First-principles data

MACE-MPA-0 (machine-learned potential) run on PdNi in Pm-3m, cubic finished: cell volume per atom = 13.4 Å³/atom